Calculated properties

tetragonal Fe5GaTi4 (space group P4/mmm)
functional: r2SCAN
formation energy: -0.19 eV per atom